Computed values

We ran r²SCAN+rVV10//rev-vdW-DF2 on the reaction Si₂H₆* + F* → SiH₃SiH₂* + HF* on Ir(111) precovered with 11.6 F per nm² (supercell area of 1.03 nm²) (remark: the same calculation in rev-vdW-DF2 missed its lab check on clean surfaces' barriers; a pose with a barely broken bond is lower; an adsorbate has partly split; an adsorbed state may be short-lived; it may split as it lands; only an estimate, as no saddle converged) and found that its energy barrier measured from the isolated adsorbed reactants is 0.52 eV.
We ran optB88-vdW//rev-vdW-DF2 on the reaction CH₂CHCCH₂* + O* → CH₂CCHCH* + OH* on the Ru(10-15) surface (remark: the same calculation in rev-vdW-DF2 missed its lab check) and found that its energy barrier measured from the isolated adsorbed reactants is 1.55 eV.
When Ta(CH₃O)₅* + H* → Ta(CH₃O)₄* + CH₃OH* on Al-terminated Al₃Ta(110) is calculated with rev-vdW-DF2 (remark: this method missed its lab check), the energy barrier measured from the isolated adsorbed reactants is 1.67 eV.
We ran rev-vdW-DF2 on the reaction CH₃* + O* → CH₂* + OH* on the Mo(110) surface (remark: this method missed its lab check) and found that its energy barrier measured from the isolated adsorbed reactants is 1.38 eV.